DFT results

| formula | symmetry | theory | result |
|---|---|---|---|
| Au4Sc | I4/m | r2SCAN | mass density 15.62 g/cm3; decomposition energy ΔEd (compound minus competing phases) -37 meV atom⁻¹; cohesive energy (E_coh) 4.13 eV per atom; density of states at the Fermi level 0.29 per eV per atom |
| VNbTa | Fmm2 | r2SCAN | mass density 10.72 g/cm3; decomposition energy ΔEd (compound minus competing phases) 107 meV atom⁻¹; cohesive energy (E_coh) 6.32 eV per atom; density of states at the Fermi level 1.02 per eV per atom |
| Pd2Mg | Pnma | r2SCAN | mass density 8.60 g/cm3; decomposition energy ΔEd (compound minus competing phases) -13 meV atom⁻¹; cohesive energy (E_coh) 3.89 eV per atom; density of states at the Fermi level 0.20 per eV per atom |
| Cu3PdCa4 | Pm | r2SCAN | mass density 4.03 g/cm3; decomposition energy ΔEd (compound minus competing phases) 8 meV atom⁻¹; cohesive energy (E_coh) 3.28 eV per atom; density of states at the Fermi level 0.45 per eV per atom |
| WTi15S32 | R-3m | r2SCANh | mass density 3.41 g/cm3; decomposition energy ΔEd (compound minus competing phases) 47 meV atom⁻¹ |
| TaCrSe5 | P21/m | r2SCAN+rVV10 | mass density 6.91 g/cm3; decomposition energy ΔEd (compound minus competing phases) -6 meV atom⁻¹; cohesive energy (E_coh) 4.40 eV per atom; density of states at the Fermi level 0.19 per eV per atom |
| Fe2Sr2O5 | Fmmm | r2SCAN+U | mass density 4.94 g/cm3; decomposition energy ΔEd (compound minus competing phases) 27 meV atom⁻¹ |
| Pd5BaAs3 | Cmcm | r2SCAN | mass density 8.69 g/cm3; decomposition energy ΔEd (compound minus competing phases) -38 meV atom⁻¹; cohesive energy (E_coh) 4.14 eV per atom; density of states at the Fermi level 0.39 per eV per atom |
| SnB2O3F2 | P31m | r2SCAN+rVV10 | mass density 4.60 g/cm3; decomposition energy ΔEd (compound minus competing phases) -29 meV atom⁻¹; cohesive energy (E_coh) 5.82 eV per atom |
| Ag8Hg3Ge4WO16 | P1 | r2SCAN | mass density 7.55 g/cm3; decomposition energy ΔEd (compound minus competing phases) 218 meV atom⁻¹; cohesive energy (E_coh) 3.78 eV per atom |
| AlLaTeO6 | P-31c | r2SCAN | mass density 5.54 g/cm3; decomposition energy ΔEd (compound minus competing phases) -25 meV atom⁻¹; cohesive energy (E_coh) 5.57 eV per atom |
| In5Rh6Mn | Cmmm | r2SCAN | mass density 10.74 g/cm3; decomposition energy ΔEd (compound minus competing phases) -4 meV atom⁻¹; cohesive energy (E_coh) 4.52 eV per atom; density of states at the Fermi level 0.19 per eV per atom |